First-principles data

With DFT-HSE06, we obtain for F at an interstitial site in gallium nitride (q = -1) a shortest F–Ga distance around F (×3) of 1.98 Å, a force constant k of the F–Ga stretch (3 nearest Ga atoms) of 4.6 eV/Å², a shortest F–N distance around F (×3) of 2.30 Å, a force constant k of the F–N stretch (3 nearest N atoms) of 7.2 eV/Å², a fluorine–nitrogen separation for the 4th to 6th closest neighbouring nitrogen atoms of 2.42 Å and a radial spring constant between fluorine and the 4th to 6th closest nitrogen atoms of 5.3 eV/Å².

Calculations on substitutional F on the As site in gallium arsenide (neutral, F relaxed off-center, resembling a vacancy-interstitial pair) with DFT-HSE06 yield a distance r(F–Ga) to the 2 nearest Ga atoms adjacent to F or to its site before relaxation of 2.03 Å, a F–Ga stretching force constant for the 2 nearest Ga atoms among the neighbors of F and of its initial site of 1.9 eV/Å², an interatomic distance between F and the 3rd through 4th nearest of the gallium atoms neighboring it or its unrelaxed position of 3.03 Å and a k_stretch(F–Ga) for the 3rd–4th closest Ga to F among those adjacent to it or to its initial site of 0.0 eV/Å².